First-principles data

GW (G0W0@LDA) run on trigonal HfSSe [P3m1], +3% biaxial strain in the (0001) plane, other dimensions held finished: computed minimum direct band gap = 2.394 eV